First-principles data

| Formula | Symmetry | Case | Theory | Remark | Result |
|---|---|---|---|---|---|
| aqueous cleavage of the Si-O bond of SiF2-O in the ring SiF2O(SiH2O) (a cluster model of strained SiO2) by acid hydrolysis with H3O⁺ | - | 3 additional explicit H₂O, etchant at 1 mol L⁻¹, associative reaction path | LC-ωPBE-D3(BJ)/SMD//B3LYP-D4 | this method missed its lab check; in ωB97M-V/SMD it lies below a neighboring minimum, so is no barrier from that side; probably too high, as the hydronium must stay beside the bond | ΔG‡ of TS2 (Si–O scission with 2 H transfers, 25 °C) measured from the separated reactants -6.1 kJ/mol |
| gas-phase dissociative ionization e⁻ + BMe2I → BMeI + CH3⁺ + 2 e⁻ | - | - | r2SCAN-D4//ωB97X-D3(BJ) | not checked against measurements | minimum energy thermochemically required for the reaction at 0 K 14.24 eV |
| gas-phase reaction ZnCl(NHtBu) → ZnCl + NHtBu | - | - | ωB97M(2)//PBE0-D3(BJ) | not checked against measurements | bond dissociation enthalpy, ΔH_298 327.1 kJ/mol |
| wurtzite AlN with Mg on 16.7% of the cation sites and Ta on 8.33% of the cation sites | - | (0001) film at 0% biaxial strain, one quasi-random Al36Mg8Ta4N48 cell | GGA-PBEsol | the same calculation in r2SCAN+rVV10 missed its lab check | piezoelectric coupling coefficient kt^2 12.3 % |
| single Al atom adsorbed on the distorted bare (100) surface of cubic TaN | - | - | RPBE | the same calculation in r2SCAN+rVV10 missed its lab check on barriers; a soft, vacancy-free slab, unlike the real crystal | hopping diffusion barrier E_hop along the lowest-barrier direction 0.672 eV; hopping diffusion barrier along the second easiest direction 0.718 eV |
| fluorine-doped silicate glass (SiOF) with 7 at% F (Si36F8O68 supercell) | - | reaction Si-O + H2 → Si-H + H-O of one molecule with one Si-O bond, after reaction at a typical 1.62 Å bond between the Si under attack (4 O neighbors) and the leaving O (2 Si neighbors, bond angle 142°) | r2SCAN+rVV10 | the glass is a bond-switching model | q_Bader(attacked Si) 3.12 e; q_Bader(leaving O) -1.49 e; AIM charge on the attacking hydrogen atom from the reactant molecule -0.65 e; Bader charge of the transferred hydrogen 0.68 e |
| amorphous Ta2O5 between TiN(001) electrodes with 5.2 more O per nm² | - | O atom (bonded to 2 Ta at 1.86 to 1.92 Å with an angle of 154°; 4.0 Å into the amorphous Ta2O5 from the electrode's outer plane) in a stack | PBEsol ΔSCF on r2SCAN geometries | atoms' shifts narrowly missed their lab check; one small model of the interface; the shift's zero is unsure by a few tenths of an eV | core-level shift (CLS) of O 1s from its mean binding energy in amorphous Ta2O5 between 3 and 5.5 Å from the metal -0.01 eV; initial-state component of the O 1s BE shift (vs. mean BE 3–5.5 Å from the metal in a-Ta2O5) -0.11 eV; core-hole screening contribution to the O 1s shift with respect to the average line in the amorphous Ta2O5 between 3 and 5.5 Å from the metal 0.10 eV |
| cubic germanium | Fd-3m, cubic | pure shear stress on the (110) plane in the [1-10] direction | GGA-PBEsol | not checked against measurements | critical engineering shear strain at the stress peak 28 % |
| gaseous HfI(NMe2)2 | - | name: bis(dimethylamido)iodohafnium | ωB97X-D3(BJ) | - | zero-point energy 4.469 eV |
| amorphous indium gallium zinc oxide with an atomic ratio of In:Ga:Zn = 1:3:2 | - | O atom (neighbours Ga at 1.90 Å (which has 4 O), Zn at 2.07 Å (3 O), In at 2.08 Å (6 O), In at 2.42 Å (5 O); 3.24 Å from the defect) at an O vacancy (charge +1; the missing O was bonded to 2 In, 1 Ga and 1 Zn; nearest metals In at 2.1 Å, Zn at 2.2 Å, In at 2.4 Å, Ga at 3.0 Å and Zn at 3.1 Å) | r2SCAN meta-GGA | not checked against measurements; a learned potential made the glass; this form is never the stable one in HSE06 | isotropic component of the ¹⁷O hyperfine tensor -86.0 MHz; principal ¹⁷O hyperfine coupling constant of smallest magnitude -76.0 MHz; intermediate-magnitude principal value of the ¹⁷O hyperfine tensor -77.0 MHz; ¹⁷O hyperfine principal value (largest in magnitude) -104 MHz |
| baddeleyite-type hafnium oxide | - | Si-on-Hf substitution complexed with a N interstitial defect, charge 0, spin 1/2, about C1 symmetry, nucleus: Hf with 7 O at 2.03 to 2.36 Å and 1 N at 2.77 Å, 2.77 Å from the atom with the most spin | r2SCAN on HSE06 geometries | this charge is never the stable one; the isotropic part lacks core polarization | Hf-177 isotropic HFCC 23.3 MHz; dipolar ¹⁷⁷Hf hyperfine coupling constant T (A∥ = a_iso + 2T) 2.47 MHz |
| zircon-type hafnium silicate | - | O-site vacancy, energetically preferred configuration in each charge state | DD-r2SCAN | the spin is unsure; not checked against measurements | min eig(Pij), elastic dipole tensor, q = -2, EF − E_VBM = 0 (positive for expansion) -1.6 eV; middle eigenvalue of the elastic dipole tensor, charge state -2, EF at the valence band maximum (positive for lattice expansion) 1.8 eV; elastic dipole tensor, max. principal value (q = -2, EF at VBM, > 0 for expansion) 8.3 eV |